Relaxed structures from a DFT study of interstitial Zr at the 90° Shockley partial in Si (Fd-3m)

They can include metastable forms and reference structures, such as a clean host or a free molecule. Learned potentials proposed many of the starting structures, and made any amorphous part.

The defect in the dipole's cell (Si576Zr, charge +2), relaxed in r2SCAN:
577
Lattice="18.8433 -18.9121 -0.0004 21.0148 18.9121 -0.0003 0 0 15.3992" pbc="T T T"
Si 16.454 -12.999 0.035
Si 23.094 -12.975 0.045
Si 18.671 -12.206 0.034
Si 25.269 -12.133 0.044
Si 11.929 -9.858 0.025
Si 18.639 -9.847 -0.001
Si 25.247 -9.791 0.002
Si 7.483 -6.651 0.045
Si 9.713 -5.787 0.043
Si 35.873 0.389 0.042
Si 30.659 3.421 0.024
Si 30.691 5.827 0.021
Si 32.936 6.65 0.029
Si 26.257 9.067 0.004
Si 21.795 9.846 -0.001
Si 28.496 9.863 0.028
Si 15.207 12.143 0.038
Si 21.775 12.204 0.026
Si 17.394 12.939 0.007
Si 23.985 13.001 0.039
Si 17.33 15.274 0.021
Si 21.016 -16.145 0.085
Si 16.553 -15.358 0.069
Si 9.704 -3.371 0.064
Si 32.042 -2.971 0.122
Si 5.085 -2.743 0.096
Si 38.083 -0.408 0.084
Si 35.357 2.723 0.068
Si 8.646 2.904 0.13
Si 4.349 3.581 0.094
Si 23.893 15.36 0.072
Si 19.482 16.141 0.055
Si 4.75 -0.388 0.245
Si 2.495 0.409 0.164
Si 9.094 0.625 0.527
Si 32.612 -0.649 0.68
Si 11.36 0.631 1.428
Si 15.735 -0.399 1.704
Si 13.152 -3.476 1.827
Si 15.451 -2.745 1.83
Si 34.738 -0.595 1.821
Si 22.337 -0.387 1.82
Si 17.993 0.39 1.777
Si 24.564 0.434 1.813
Si 18.275 2.737 1.833
Si 11.773 2.913 1.79
Si 13.987 3.596 1.813
Si 15.278 -12.261 1.949
Si 15.274 -9.875 1.923
Si 21.957 -9.835 1.925
Si 28.526 -9.789 1.882
Si 17.511 -9.079 1.917
Si 24.156 -9.018 1.922
Si 30.761 -6.779 1.897
Si 17.55 -6.711 1.883
Si 24.182 -6.669 1.891
Si 13.089 -5.857 1.879
Si 19.785 -5.914 1.882
Si 26.395 -5.882 1.885
Si 19.89 -3.554 1.85
Si 26.47 -3.531 1.858
Si 22.123 -2.741 1.853
Si 28.686 -2.749 1.901
Si 24.93 2.772 1.87
Si 20.508 3.547 1.852
Si 27.22 3.529 1.885
Si 14.053 5.936 1.853
Si 20.629 5.903 1.881
Si 27.316 5.9 1.913
Si 16.263 6.69 1.877
Si 22.858 6.704 1.894
Si 9.688 6.805 1.869
Si 16.296 9.03 1.915
Si 22.905 9.064 1.922
Si 11.908 9.81 1.873
Si 18.493 9.833 1.918
Si 25.134 9.854 1.933
Si 17.699 -16.151 1.994
Si 19.896 -15.348 2
Si 19.79 -12.992 1.963
Si 21.989 -12.191 1.963
Si 10.816 -9.028 1.951
Si 10.833 -6.622 1.956
Si 32.956 -6.041 1.988
Si 6.33 -5.882 1.975
Si 6.261 -3.51 2.009
Si 35.115 -2.905 1.968
Si 8.48 -2.646 2.024
Si 28.793 -0.34 1.961
Si 31.733 2.667 2.007
Si 5.442 2.774 2.029
Si 34.079 3.401 1.973
Si 7.569 3.669 2.041
Si 34.049 5.815 1.953
Si 7.51 6.001 1.973
Si 29.581 6.642 1.957
Si 29.608 9.044 1.955
Si 18.473 12.183 1.95
Si 25.12 12.223 1.959
Si 20.665 12.99 1.957
Si 20.569 15.343 1.988
Si 22.758 16.151 2.003
Si 32.954 -3.722 2.109
Si 1.429 -0.402 2.084
Si 39.033 0.403 2.055
Si 5.818 0.427 2.193
Si 31.11 0.366 2.253
Si 8.095 -0.308 2.385
Si 12.373 -0.304 3.424
Si 14.664 0.404 3.605
Si 12.032 -2.647 3.744
Si 19.048 -0.406 3.72
Si 21.287 0.412 3.749
Si 14.991 2.748 3.732
Si 10.772 3.762 3.74
Si 18.63 -9.858 3.845
Si 14.166 -9.06 3.843
Si 20.847 -9.059 3.843
Si 27.425 -9.045 3.81
Si 14.199 -6.676 3.808
Si 20.877 -6.702 3.811
Si 27.428 -6.724 3.805
Si 29.645 -6.049 3.799
Si 16.452 -5.91 3.803
Si 23.092 -5.895 3.812
Si 29.676 -3.741 3.786
Si 16.549 -3.546 3.763
Si 23.185 -3.542 3.781
Si 18.809 -2.759 3.772
Si 25.403 -2.747 3.786
Si 25.543 -0.392 3.753
Si 27.73 0.449 3.819
Si 21.583 2.76 3.781
Si 28.302 2.753 3.847
Si 17.214 3.529 3.761
Si 23.837 3.566 3.799
Si 17.326 5.883 3.797
Si 23.958 5.925 3.823
Si 10.779 6.068 3.783
Si 12.997 6.742 3.781
Si 19.54 6.687 3.81
Si 26.207 6.703 3.84
Si 19.585 9.043 3.84
Si 13.007 9.064 3.805
Si 15.214 9.805 3.848
Si 21.012 -16.151 3.931
Si 16.52 -15.38 3.897
Si 16.434 -13.016 3.876
Si 23.085 -12.988 3.893
Si 18.655 -12.22 3.877
Si 25.257 -12.153 3.892
Si 11.929 -9.86 3.871
Si 25.228 -9.819 3.85
Si 7.484 -6.65 3.896
Si 9.715 -5.787 3.893
Si 9.706 -3.371 3.914
Si 5.087 -2.745 3.944
Si 37.857 -0.421 3.918
Si 35.516 0.345 3.896
Si 35.306 2.716 3.891
Si 4.344 3.572 3.942
Si 30.686 5.833 3.909
Si 32.935 6.647 3.882
Si 26.254 9.077 3.86
Si 21.796 9.846 3.851
Si 28.496 9.865 3.883
Si 15.202 12.132 3.907
Si 21.776 12.204 3.878
Si 17.373 12.962 3.885
Si 23.987 12.999 3.888
Si 17.304 15.308 3.942
Si 23.895 15.357 3.92
Si 19.457 16.152 3.914
Si 31.794 -2.864 3.983
Si 2.504 0.407 4.006
Si 8.646 2.903 3.979
Si 30.647 3.43 3.959
Si 4.757 -0.39 4.092
Si 31.16 -0.624 4.408
Si 9.095 0.625 4.377
Si 11.36 0.631 5.278
Si 28.967 -0.641 5.434
Si 15.731 -0.398 5.561
Si 17.988 0.389 5.64
Si 11.771 2.914 5.64
Si 28.523 -9.792 5.732
Si 30.746 -6.784 5.731
Si 17.559 -6.699 5.733
Si 24.154 -6.705 5.741
Si 13.092 -5.858 5.729
Si 19.792 -5.907 5.734
Si 26.359 -5.941 5.728
Si 26.405 -3.609 5.71
Si 13.154 -3.476 5.678
Si 19.895 -3.549 5.703
Si 28.611 -2.929 5.684
Si 15.452 -2.745 5.683
Si 22.128 -2.74 5.709
Si 22.334 -0.386 5.685
Si 24.559 0.432 5.694
Si 18.274 2.736 5.687
Si 24.922 2.773 5.73
Si 20.506 3.548 5.71
Si 13.985 3.597 5.664
Si 14.051 5.936 5.704
Si 20.627 5.904 5.735
Si 16.263 6.684 5.727
Si 9.686 6.804 5.72
Si 11.907 9.812 5.728
Si 17.678 -16.153 5.827
Si 19.88 -15.356 5.841
Si 13.087 -13.023 5.808
Si 19.778 -13.001 5.807
Si 15.315 -12.217 5.799
Si 21.978 -12.204 5.81
Si 21.941 -9.851 5.774
Si 15.294 -9.846 5.772
Si 17.526 -9.062 5.767
Si 10.819 -9.029 5.801
Si 24.137 -9.045 5.771
Si 10.835 -6.623 5.805
Si 32.927 -5.989 5.811
Si 6.332 -5.882 5.827
Si 35.008 -2.776 5.842
Si 38.981 0.397 5.838
Si 27.207 3.549 5.769
Si 34.17 3.516 5.827
Si 27.312 5.914 5.774
Si 7.508 5.998 5.823
Si 22.855 6.706 5.751
Si 29.578 6.654 5.829
Si 16.298 9.022 5.763
Si 22.904 9.067 5.775
Si 29.608 9.052 5.814
Si 18.493 9.831 5.768
Si 25.132 9.86 5.788
Si 18.473 12.18 5.8
Si 25.12 12.227 5.812
Si 20.661 12.997 5.802
Si 20.571 15.354 5.834
Si 22.76 16.154 5.846
Si 32.879 -3.654 5.882
Si 6.262 -3.51 5.858
Si 8.48 -2.646 5.874
Si 1.395 -0.404 5.889
Si 34.58 -0.437 5.927
Si 31.937 2.682 5.868
Si 5.441 2.773 5.877
Si 7.568 3.667 5.891
Si 5.819 0.427 6.04
Si 8.096 -0.308 6.235
Si 32.304 0.342 6.173
Si 12.371 -0.304 7.276
Si 28.006 0.328 7.389
Si 25.72 -0.394 7.535
Si 14.659 0.406 7.459
Si 29.65 -6.051 7.647
Si 29.664 -3.748 7.619
Si 16.554 -3.544 7.616
Si 23.2 -3.533 7.637
Si 18.816 -2.757 7.628
Si 25.419 -2.739 7.629
Si 12.032 -2.647 7.594
Si 19.055 -0.405 7.58
Si 21.297 0.41 7.613
Si 28.382 2.675 7.634
Si 14.987 2.751 7.584
Si 21.585 2.759 7.637
Si 17.211 3.529 7.614
Si 10.771 3.764 7.591
Si 17.324 5.882 7.648
Si 10.778 6.07 7.634
Si 12.997 6.744 7.634
Si 16.459 -12.99 7.728
Si 23.081 -12.991 7.741
Si 18.674 -12.203 7.729
Si 25.254 -12.156 7.742
Si 11.935 -9.85 7.724
Si 18.641 -9.843 7.697
Si 25.226 -9.822 7.7
Si 14.174 -9.052 7.694
Si 20.856 -9.05 7.695
Si 27.424 -9.047 7.66
Si 14.203 -6.671 7.66
Si 20.886 -6.693 7.664
Si 27.43 -6.728 7.653
Si 7.485 -6.647 7.749
Si 16.458 -5.906 7.654
Si 23.1 -5.888 7.663
Si 9.716 -5.788 7.743
Si 23.838 3.564 7.657
Si 30.716 5.807 7.749
Si 23.959 5.924 7.676
Si 19.537 6.689 7.662
Si 26.206 6.711 7.696
Si 32.952 6.662 7.734
Si 19.584 9.044 7.689
Si 13.006 9.065 7.655
Si 26.254 9.082 7.714
Si 15.211 9.817 7.682
Si 21.794 9.85 7.7
Si 28.497 9.869 7.739
Si 15.195 12.147 7.715
Si 21.774 12.209 7.724
Si 17.368 12.983 7.716
Si 23.985 13.005 7.738
Si 17.288 15.334 7.744
Si 21.002 -16.151 7.774
Si 16.56 -15.348 7.754
Si 9.707 -3.371 7.764
Si 31.796 -2.885 7.815
Si 5.087 -2.742 7.791
Si 37.98 -0.399 7.792
Si 2.473 0.403 7.83
Si 35.739 0.409 7.778
Si 35.364 2.76 7.755
Si 8.645 2.904 7.829
Si 30.72 3.392 7.771
Si 4.337 3.569 7.788
Si 23.894 15.364 7.768
Si 19.455 16.156 7.755
Si 4.737 -0.388 7.926
Si 31.344 -0.603 8.19
Si 9.096 0.627 8.225
Si 11.358 0.633 9.129
Si 29.091 -0.592 9.195
Si 15.731 -0.398 9.412
Si 13.153 -3.476 9.529
Si 28.673 -2.875 9.52
Si 15.451 -2.745 9.533
Si 22.414 -0.386 9.515
Si 17.988 0.39 9.493
Si 24.679 0.411 9.491
Si 18.271 2.737 9.539
Si 11.771 2.915 9.491
Si 13.983 3.602 9.517
Si 15.303 -9.836 9.624
Si 21.953 -9.84 9.625
Si 28.524 -9.788 9.583
Si 17.534 -9.054 9.619
Si 24.149 -9.03 9.621
Si 30.754 -6.777 9.579
Si 17.567 -6.691 9.585
Si 24.175 -6.686 9.591
Si 32.95 -6.015 9.643
Si 13.092 -5.857 9.58
Si 19.801 -5.901 9.586
Si 26.381 -5.911 9.574
Si 26.457 -3.573 9.552
Si 19.91 -3.543 9.558
Si 22.149 -2.734 9.563
Si 24.965 2.759 9.562
Si 20.503 3.547 9.559
Si 27.262 3.509 9.56
Si 14.048 5.942 9.557
Si 20.627 5.902 9.583
Si 27.334 5.884 9.6
Si 16.26 6.691 9.573
Si 22.854 6.707 9.599
Si 9.685 6.806 9.572
Si 16.295 9.031 9.601
Si 22.904 9.068 9.622
Si 11.908 9.818 9.581
Si 18.49 9.839 9.612
Si 25.131 9.861 9.639
Si 18.47 12.19 9.633
Si 20.663 12.998 9.65
Si 17.703 -16.14 9.686
Si 19.899 -15.345 9.696
Si 13.103 -13.009 9.66
Si 19.791 -12.99 9.661
Si 15.329 -12.206 9.651
Si 21.989 -12.194 9.662
Si 10.821 -9.026 9.653
Si 10.835 -6.621 9.657
Si 6.329 -5.876 9.675
Si 32.929 -3.694 9.683
Si 6.261 -3.505 9.706
Si 35.046 -2.779 9.669
Si 8.48 -2.645 9.722
Si 34.739 -0.422 9.724
Si 39.052 0.414 9.717
Si 31.985 2.664 9.708
Si 5.436 2.774 9.725
Si 34.198 3.535 9.679
Si 7.564 3.668 9.74
Si 7.507 6 9.674
Si 29.598 6.633 9.666
Si 29.616 9.039 9.661
Si 25.119 12.229 9.661
Si 20.57 15.352 9.674
Si 22.76 16.155 9.696
Si 1.438 -0.397 9.76
Si 32.515 0.34 9.934
Si 5.811 0.427 9.878
Si 8.09 -0.307 10.077
Si 12.367 -0.304 11.126
Si 28.062 0.368 11.155
Si 14.655 0.405 11.307
Si 12.03 -2.647 11.444
Si 19.079 -0.405 11.418
Si 25.778 -0.388 11.396
Si 21.335 0.407 11.437
Si 14.987 2.748 11.432
Si 10.769 3.765 11.441
Si 18.648 -9.838 11.549
Si 14.175 -9.051 11.545
Si 20.864 -9.043 11.547
Si 27.431 -9.029 11.511
Si 14.204 -6.67 11.51
Si 20.898 -6.686 11.516
Si 27.444 -6.704 11.502
Si 29.66 -6.013 11.491
Si 16.458 -5.905 11.504
Si 23.116 -5.878 11.514
Si 29.719 -3.7 11.46
Si 16.555 -3.542 11.464
Si 23.23 -3.523 11.492
Si 18.817 -2.755 11.474
Si 25.463 -2.726 11.479
Si 28.397 2.695 11.474
Si 21.597 2.757 11.476
Si 17.209 3.535 11.463
Si 23.853 3.554 11.483
Si 17.322 5.889 11.496
Si 23.964 5.916 11.516
Si 10.777 6.072 11.485
Si 19.537 6.688 11.507
Si 26.216 6.686 11.527
Si 12.994 6.752 11.489
Si 19.584 9.042 11.53
Si 13.005 9.077 11.51
Si 15.216 9.809 11.532
Si 21.794 9.849 11.548
Si 21.013 -16.145 11.631
Si 16.572 -15.343 11.611
Si 16.466 -12.985 11.582
Si 23.089 -12.982 11.594
Si 18.681 -12.197 11.582
Si 25.261 -12.145 11.593
Si 11.936 -9.851 11.576
Si 25.235 -9.81 11.551
Si 7.482 -6.646 11.594
Si 9.714 -5.787 11.592
Si 9.704 -3.37 11.614
Si 31.89 -2.943 11.62
Si 5.088 -2.742 11.642
Si 35.787 0.412 11.624
Si 35.377 2.761 11.608
Si 30.743 3.363 11.612
Si 4.346 3.577 11.643
Si 30.729 5.791 11.594
Si 32.958 6.661 11.584
Si 26.258 9.066 11.556
Si 28.495 9.869 11.577
Si 15.212 12.135 11.556
Si 21.776 12.207 11.571
Si 17.38 12.975 11.562
Si 23.986 13.003 11.587
Si 17.307 15.325 11.579
Si 23.897 15.361 11.617
Si 19.471 16.153 11.605
Si 38.022 -0.399 11.652
Si 2.517 0.413 11.689
Si 8.643 2.906 11.678
Si 4.763 -0.386 11.782
Si 31.572 -0.645 11.869
Si 9.085 0.626 12.075
Si 29.413 -0.494 12.787
Si 11.352 0.631 12.978
Si 28.729 -2.772 13.348
Si 15.735 -0.399 13.254
Si 17.994 0.391 13.326
Si 24.681 0.419 13.334
Si 11.769 2.913 13.339
Si 28.528 -9.779 13.431
Si 17.565 -6.694 13.434
Si 24.193 -6.664 13.445
Si 30.763 -6.745 13.42
Si 13.09 -5.858 13.43
Si 19.799 -5.901 13.433
Si 26.406 -5.872 13.425
Si 13.152 -3.476 13.378
Si 19.907 -3.543 13.402
Si 26.506 -3.523 13.424
Si 15.45 -2.745 13.381
Si 22.146 -2.733 13.404
Si 22.416 -0.385 13.36
Si 18.277 2.739 13.382
Si 24.949 2.764 13.407
Si 20.511 3.548 13.4
Si 27.24 3.494 13.4
Si 13.983 3.596 13.364
Si 14.051 5.935 13.403
Si 20.629 5.905 13.43
Si 27.328 5.875 13.448
Si 16.26 6.693 13.426
Si 22.859 6.703 13.442
Si 9.689 6.813 13.422
Si 11.906 9.837 13.439
Si 17.705 -16.14 13.544
Si 13.099 -13.021 13.513
Si 19.795 -12.985 13.514
Si 15.325 -12.212 13.503
Si 21.994 -12.185 13.514
Si 15.299 -9.841 13.474
Si 21.962 -9.83 13.477
Si 17.532 -9.057 13.469
Si 10.818 -9.028 13.501
Si 24.161 -9.013 13.472
Si 10.833 -6.622 13.506
Si 32.976 -6.042 13.497
Si 6.329 -5.88 13.524
Si 32.974 -3.728 13.516
Si 35.083 -2.798 13.519
Si 34.196 3.516 13.535
Si 7.511 6.006 13.524
Si 29.583 6.646 13.489
Si 16.295 9.034 13.458
Si 29.609 9.046 13.498
Si 22.905 9.064 13.469
Si 18.496 9.825 13.457
Si 25.134 9.854 13.482
Si 18.481 12.17 13.475
Si 25.119 12.224 13.509
Si 20.669 12.99 13.5
Si 20.581 15.344 13.524
Si 22.768 16.154 13.546
Si 19.902 -15.34 13.552
Si 6.258 -3.508 13.558
Si 8.477 -2.645 13.574
Si 1.471 -0.396 13.605
Si 34.798 -0.437 13.56
Si 39.1 0.42 13.56
Si 31.975 2.652 13.582
Si 5.442 2.777 13.579
Si 7.569 3.672 13.592
Si 5.812 0.429 13.743
Si 32.536 0.323 13.811
Si 8.09 -0.307 13.936
Si 12.37 -0.304 14.972
Zr 30.115 -0.977 15.191
Si 14.661 0.404 15.152
Si 16.551 -3.545 15.312
Si 23.204 -3.532 15.335
Si 18.812 -2.757 15.318
Si 25.426 -2.731 15.331
Si 12.03 -2.647 15.293
Si 19.065 -0.405 15.258
Si 25.647 -0.387 15.309
Si 21.314 0.409 15.275
Si 27.867 0.381 15.277
Si 14.99 2.748 15.28
Si 21.592 2.758 15.325
Si 17.213 3.532 15.309
Si 23.847 3.558 15.335
Si 10.772 3.763 15.29
Si 17.325 5.887 15.346
Si 10.78 6.069 15.332
Si 12.999 6.743 15.332
Si 14.167 -9.059 15.394
Si 20.856 -9.049 15.396
Si 27.452 -9.007 15.362
Si 14.199 -6.675 15.359
Si 20.888 -6.693 15.363
Si 27.456 -6.667 15.357
Si 29.697 -5.999 15.361
Si 16.453 -5.909 15.352
Si 23.103 -5.884 15.362
Si 29.733 -3.641 15.359
Si 28.327 2.707 15.352
Si 23.963 5.918 15.365
Si 19.539 6.69 15.358
Si 26.215 6.688 15.376
Si 19.584 9.045 15.386
Si 13.011 9.065 15.352
Si 15.216 9.813 15.393
